DFT results

Crystal & Space group & Case & Theory & Remark & Result \\
\hline
N$_2$O adsorbed on a (111) iridium surface already carrying 3.1 acetylacetonate groups per square nanometer & - & 1.61 nm² cell, acac: acetylacetonate & optB88-vdW//rev-vdW-DF2 & the layer has a lower arrangement that the search missed; the search may have missed a lower arrangement of the layer; a rough estimate, and no saddle & energy barrier for the molecule to penetrate the adlayer, relative to the gas phase 0.27 eV \\
rutile titanium(IV) oxide & - & complex of F at the O position and Al at the Ti position, charge +1, spin 1/2, about C1 symmetry, nucleus: Ti with 6 O at 1.86 to 2.16 Å, 2.16 Å from the atom with the most spin & DFT-HSE06 & - & integrated p spin density inside the atomic PAW sphere -0.003 electrons; d-orbital spin population in the atom's PAW sphere -0.017 electrons \\
In$_2$O$_3$ in the amorphous phase & - & H atom (of a hydroxyl; nearest O at 1.028 and 1.56 Å; its O has In at 2.20 Å (which has 5 O), In at 2.27 Å (4 O), In at 2.27 Å (6 O)) at interstitial H (charge -1; as a hydroxyl; nearest metals In at 2.5 Å, In at 2.6 Å, In at 2.8 Å, In at 2.9 Å and In at 3.3 Å) & LAK on r2SCAN geometries & such values missed their lab check, which had only other elements; a learned potential made the glass; it may ionize in a larger cell; metals trap two of the electrons, and in HSE06 such forms are almost never as stable as charge +1 & C_Q (e²qQ/h) of ²H 0.140 MHz; EFG tensor asymmetry 0.05 \\
Ni(tmeda)Cl$_2$* + Si* → Ni(tmeda)Cl* + SiCl* on the Ni(111) surface & - & tmeda: tetramethylethylenediamine & rev-vdW-DF2 & this method missed its lab check; the path may rise further; only an estimate, as no saddle converged; the top lies below the separated reactants or products & activation energy E$_a$ (reference: reactants adsorbed separately) -0.17 eV \\
baddeleyite (zirconium(IV) oxide) & - & complex of an interstitial F atom and F at the O position, charge -1, spin 1/2, on the O site with 3 Zr at a mean 2.09 Å, about C1 symmetry, nucleus: Zr with 7 O at 2.05 to 2.21 Å, 4.08 Å from the atom with the most spin & r2SCAN on HSE06 geometries & hardly checked against measurements for such a metal; much of the isotropic part may be the PAW potential's error; the isotropic part is numerically unsure by about 3 MHz; the orbital term is left out, and may be large; the isotropic part lacks core polarization; in a test radical the isotropic part was over 25% off the all-electron value & isotropic hyperfine parameter a for zirconium-91 -4.57 MHz \\
CH$_3$CH(CH$_2$)NC(CH$_3$)NC(CH$_3$)CH$_3$* → CH$_3$C(CH$_3$)NC(CH$_3$)NCH(CH$_2$)CH$_2$* + H* on the Al-terminated NiAl(100) surface & - & - & RPBE//rev-vdW-DF2 & - & barrier height from the adsorbed reactant to the transition state 1.33 eV \\
Ga vacancy near the Al$_2$O$_3$/In$_{0.5}$Ga$_{0.5}$As(110) interface & - & 1.0 Å into the In0.5Ga0.5As from interface 1, the upper (110) face of In0.5Ga0.5As against Al2O3, at a site bonded to 3 As + 1 O & DFT-HSE06 & one site in one model; the defect moves or rebonds away from this site; this method missed its lab check & Fermi-contact term A$_{iso}$ for As-75, atom of highest spin density, q = +2 91.4 MHz \\
polar o-phase (Pca21) ZrO$_2$ (001) film with 6 layers of metal ions and vacuum on both sides & - & polar axis c, 1×2 cell, with 2 × (OH⁻ added on the positive face and H⁺ added on the negative face), doped with 2 Sc for Zr and 1 O vacancy per 53 Å² cell, dopants in the outermost cation layer at the polarization's positive face & r2SCAN+rVV10 & not checked against measurements; includes a lasting rearrangement of the host & ECN_av(Sc) 5.8; mean scandium bond length ⟨d⟩ 2.117 Å; avg. Sc partial charge (Bader) 2.10 e; Sc–Sc nearest-neighbour separation 3.34 Å; closest Sc-to-O-vacancy distance 3.92 Å; mean Δ(bond vector) far from dopants 0.09 Å \\
CO$_2$ adsorbed on amorphous HfO$_2$ with 6.7 F per nm² & - & coverage 0.84 per nm², intact & rev-vdW-DF2//r2SCAN+rVV10 & not checked against measurements; one small patch, and a learned potential made the glass; the surface is metastable, as it has a lower form; a bond of the surface opens & adsorption energy (negative if bound) -0.46 eV \\
bare β-Si3N4(0001) & - & C atom (bonded to H and 2 C; C-C 1.36 to 1.45 Å; 3.1 Å above the adsorbate-free surface's top heavy atom) of adsorbed MgCp2 (with a ligand detached from its metal), coverage 0.67 per nm² & r2SCAN on r2SCAN+rVV10 geometries & the surface is metastable, as it has a lower form; partly dissociated, with a bond stretched by over 18%; at best metastable, as a reacted form is lower; less sure, as electrons probably drifted into a level that the hole pulls down & Q$_{Bader}$ of C (final state, incl. core-hole charge) -1.27 e; Bader electron gain ΔN of the adsorbate in response to core ionization (overestimates the transferred charge) 0.27 \\
amorphous In-Zn mixed oxide with a molar In-to-Zn ratio of 1:5 & - & In atom (bonded to 5 O; 3.21 Å from the defect) at interstitial H (charge -1; as H on metal; nearest metals Zn at 1.6 Å, Zn at 1.6 Å, Zn at 2.6 Å, Zn at 2.7 Å and Zn at 2.9 Å) & DFT-r2SCAN & not checked against measurements; a learned potential made the glass; the structure isn't a minimum in HSE06; usually not the lowest form at this charge; includes a lasting rearrangement of the glass; without the cell's charged background, about 0.2 eV higher per unit of positive charge; with the core hole its sign may differ & initial-state ΔBE(In 1s) vs. the In mean in the defect-free film 0.08 eV; initial-state In 1s core-level binding energy shift relative to the same atom in the defect-free structure 0.12 eV \\
adsorbate-free MnO(100) & - & reaction Mn* + SiCl4(g) → [1 Si in Mn's place, with 2 Cl adsorbed]* + MnCl2(g) at a top Mn atom (originally bonded to 5 O), 1.35 nm² cell & RPBE//r2SCAN+rVV10 & not checked against measurements & conversion energy ΔE$_{conv}$ -1.80 eV \\
1L-PtSe$_2$ on polar 1L-CuBiP$_2$S$_6$ & - & √3×√3 on 1×1 cells, rotated by 30°, the polar layer strained to fit, the polar layer's dipole away from PtSe2, which lies on its side without the Cu & optB86b-vdW & not checked against measurements & E$_v$ of PtSe$_2$ (vacuum level below the polar layer set to zero) -5.491 eV; energy of the PtSe$_2$ conduction band minimum minus that of the polar layer 0.022 eV; conduction band edge E$_c$ of PtSe$_2$ with respect to the vacuum level beneath the polar layer -4.203 eV \\
free-standing Hf$_{0.5}$Zr$_{0.5}$O$_2$ slab (parent phase: tetragonal P42/nmc, orientation: (101), cation layers: 6) & - & indexed on a 3.6 × 3.6 × 5.2 Å cell, Hf and Zr in alternate planes, with 2 H2O taken up on each face, doped with 1 Ge for Hf per 45 Å² cell, dopants in the outermost cation layer at the face with the higher vacuum level before doping & PBEsol on r2SCAN+rVV10 geometries & not checked against measurements; sensitive to the arrangement of H & Δ(ΔE$_{vac}$) on doping (higher minus lower vacuum-level face of the undoped film) -0.15 eV \\
trigonal tungsten hemicarbide (W$_2$C) & No. 162 & V_C–O complex, the lowest of the inequivalent C sites & PBEsol on rescaled r2SCAN geometries & not checked against measurements; includes the vacancy's move to another kind of site & log₁₀(N$_{vac}$/N$_{host}$) for a trapped O fraction of 0.5 at T = 100 °C -11.5; log₁₀(N$_{vac}$/N$_{host}$) for a trapped O fraction of 0.5 at T = 400 °C -6.6; log₁₀(N$_{vac}$/N$_{host}$) for a trapped O fraction of 0.5 at T = 800 °C -4.3 \\
amorphous In-Ga-Zn-O (In:Ga:Zn = 1:4:1) & - & Ga atom (neighbours O at 1.84, 1.85, 1.87 and 1.91 Å; nearest metal Ga at 3.09 Å; 3.48 Å from the defect) at an O vacancy with one H 4.3 Å away (charge 0; as H on metal; the missing O was bonded to 3 Ga; the metals nearest to the vacant site are Ga at 1.7 Å, Zn at 2.0 Å, In at 2.1 Å, Ga at 3.1 Å and Zn at 3.4 Å) & LAK on r2SCAN geometries & not checked against measurements; a learned potential made the glass; the isotropic part lacks core polarization; this form is never the stable one in HSE06 & ⁶⁹Ga isotropic hyperfine coupling constant 30.8 MHz; principal value of A(⁶⁹Ga) with the smallest magnitude 28.5 MHz; intermediate-magnitude principal value of the ⁶⁹Ga hyperfine tensor 28.8 MHz; ⁶⁹Ga hyperfine principal value (largest in magnitude) 35.2 MHz \\
SiI(ads) on TaSi$_2$(10$\bar{1}$2) with Si termination and a precoverage of 15.7 Si/nm² & - & 1.53 nm² cell & r2SCAN+rVV10//rev-vdW-DF2 & the same calculation in rev-vdW-DF2 missed its lab check on clean surfaces; the surface itself rearranges; the layer rearranges into a lower form than its reference; the layer is metastable & formation energy w.r.t. SiH$_4$(g) + HI(g) + H$_2$(g) -1.40 eV; adsorption energy relative to that on the clean surface (positive = destabilized) 0.30 eV \\
Ga$_2$O$_3$ in the amorphous phase & - & O atom (bonded to 3 Ga; 3.88 Å from the defect) at an O vacancy (charge 0; the missing O was bonded to 4 Ga; nearest metals Ga at 1.2 Å, Ga at 1.7 Å, Ga at 2.2 Å, Ga at 2.5 Å and Ga at 3.5 Å) & HSE06 on r2SCAN geometries & such values missed their lab check; a learned potential made the glass & C_Q (e²qQ/h) of ¹⁷O 4.39 MHz \\
hexagonal gallium mononitride & - & complex of Si at the Ga position and Li at the Ga position, charge 0, Cs symmetry, local vibrational mode: the 10th highest of 11, in a phonon gap & DFT-r2SCAN & - & fraction of the mode's kinetic energy localized on the defect's Li atom 0.32; KE(N)/KE(mode) for N at 1.97 Å from defect Li (higher ratio of 2 such atoms) 0.18; KE(N)/KE(mode) for N at 1.97 Å from defect Li (lower ratio of 2 such atoms) 0.16; angle between the c axis and the displacement of the defect Li atom 84 deg \\
alpha-aluminum(III) oxide & No. 167 & interstitial Ni atom, net spin 1 μB at charge +1 and 0 μB at charge 0 & DFT-r2SCAN & - & offset ΔQ of the potential energy curve minima for charge states +1 and 0 6.67 amu^½ Å; largest atom displacement on changing charge state, +1/0 0.79 Å \\
α-cristobalite SiO2(101) with 4.9 single silanols per nm² & - & surface O atom (bonded to Si, and to Ga of the adsorbate; 0.3 Å below the adsorbate-free surface's top heavy atom) beside the adsorbed product of the step O-GaEt2* + O3 → O-GaEt(OOOEt)* (earlier: GaEt3 binds at O-H and loses Et as C2H6), coverage 0.61 per nm² & HSE06 ΔSCF on r2SCAN+rVV10 geometries & its lab check passed, but had no case like this; the product may have lower forms & O 1s binding energy (referenced to the vacuum level of the adsorbate-free surface, calibrated to one measured line) 536.52 eV; O 1s BE shift from the substrate signal -1.44 eV \\
gas-phase ligand exchange between TaH(CH$_3$)$_2$Cl$_2$ and AlH$_3$ to form TaH$_2$(CH$_3$)Cl$_2$ and AlH$_2$(CH$_3$) & - & - & ωB97X-D3(BJ) & - & entropy of the singlet transition state for step 2 of 2 relative to the separated reactants at 298 K and 1 bar -167.7 J/(mol K); ΔZPVE (TS minus isolated reactants, singlet PES, step 2 of 2) 11.9 kJ mol⁻¹ \\
Ti diffusion along the coincidence interface of Cu(111) with two sheets of graphene & - & matched at 12:13 surface cells, rotated by 16.1°, graphene strained by -1.5% and -1.5% & r2SCAN+rVV10 & the same calculation in r2SCAN missed its lab check; an idealized interface & ΔE$_{seg}$ (reference: most stable solute site in bulk Cu, negative = segregation favored) -0.09 eV \\
H_ad on the Si-terminated CoSi$_2$(111) slab already carrying 9.0 Cl adatoms per nm² & - & 1.12 nm² cell & rev-vdW-DF2 & the surface itself rearranges; may include a further rebuilding of the surface & Bader charge on the adsorbate (net) -0.36 e; change in work function due to adsorption -0.07 eV; highest-frequency harmonic mode of the adsorbate 1825 cm^-1 \\
zincblende SiGe & - & complex of P at the Si position and P at the Ge position, an ordered alloy, charge +1, spin 1/2, about C3v symmetry, nucleus: P with 3 Si at 2.30 Å, part of the defect, 2.68 Å from the atom with the most spin & PBEsol on HSE06 geometries & - & Voronoi atomic spin population ρ 0.237 electrons \\
4H-carborundum & - & complex of P at the Si position and P at the C position, 4H polytype, charge +1, spin 1/2, on the hexagonal site of C and the quasi-cubic site of Si, about Cs symmetry, nucleus: P with 3 Si at 2.15 to 2.17 Å and 1 P at 2.20 Å, part of the defect, 2.2 Å from the atom with the most spin & DFT-HSE06 & this charge is never the stable one; the isotropic part lacks core polarization & isotropic ³¹P hyperfine coupling constant 370 MHz; ³¹P anisotropic hyperfine coupling constant b (A∥ = a + 2b) 21.2 MHz \\
V_S + 2H defect close to the a-Al$_2$O$_3$/1L-MoS$_2$ interface & - & 1.5 Å into the monolayer MoS2 from interface 1 & HSE06+D3(BJ) & one site in one model; this method missed its lab check & Fermi-contact term A$_{iso}$ for Mo-95, atom of highest spin density, q = -1 58.7 MHz \\
zircon-type hafnium(IV) silicate & - & complex of an O-site vacancy and Ti at the Hf position, charge -2, spin 1, about Cs symmetry, nucleus: O with 1 Si at 1.61 Å, 1 Hf at 2.17 Å and 1 Ti at 2.21 Å, 2.21 Å from the atom with the most spin, mean of 2 alike & r2SCAN on HSE06 geometries & in a test radical the isotropic part was over 25% off the all-electron value & isotropic hyperfine interaction with the oxygen-17 nucleus 1.16 MHz; ¹⁷O dipolar hyperfine coupling T (A∥ = a$_{iso}$ + 2T) -0.62 MHz \\
amorphous In-Ga-Zn oxide (In:Ga:Zn = 1:3:2) & - & O atom (neighbours Ga at 1.82 Å (which has 4 O), Ga at 1.88 Å (4 O), Zn at 1.96 Å (3 O); 2.97 Å from the defect) at an O vacancy (charge 0; the missing O was bonded to 1 In and 2 Zn; nearest metals Zn at 1.8 Å, In at 1.8 Å, Zn at 1.8 Å, In at 3.4 Å and In at 3.4 Å), 1 eV broadening, energy scale calibrated to ZnO's measured peak & r2SCAN with a full core hole & not checked against measurements; a learned potential made the glass & O K-edge XANES peak height (absolute cross section, peak 1 of 2) 1.07 Mb; oxygen K-edge photoabsorption cross section at peak 2 of 2 1.00 Mb \\
F-decorated regular Ge-Ge bond near the GeO$_2$/Ge(001) interface & - & 1.1 Å into the Ge from interface 1 & DFT-r2SCAN & one site in one model; a metastable level in HSE06; the same calculation in HSE06 missed its lab check & (+1/0) charge transition level above the Ge VBM 0.26 eV \\
amorphous Ga-Zn oxide (Ga:Zn = 1:5) & - & Zn atom (bonded to 4 O; 3.30 Å from the defect) (the higher in coupling of 2 such) at an O vacancy holding one H (charge -1; as H on metal; the missing O was bonded to 1 Ga and 3 Zn; nearest metals Ga at 1.6 Å, Zn at 1.7 Å, Zn at 2.1 Å, Zn at 2.2 Å and Zn at 3.0 Å) & HSE06 on r2SCAN geometries & such values missed their lab check; a learned potential made the glass; it may ionize in a larger cell; metals trap two of the electrons, and in HSE06 such forms are almost never as stable as charge +1; the sign means little, as η is near 1 & ⁶⁷Zn NQCC (C_Q) 12.3 MHz \\
amorphous In-Ga-Zn oxide (In:Ga:Zn = 2:1:3) & - & Ga atom (neighbours O at 1.82, 1.83, 1.87 and 1.88 Å; nearest metal Zn at 3.15 Å), defect-free, quenched sample 7 & HSE06 ΔSCF on r2SCAN geometries & not checked against measurements; a learned potential made the glass & Ga 2p XPS binding energy shift vs. the mean over Ga atoms in the defect-free film -0.06 eV \\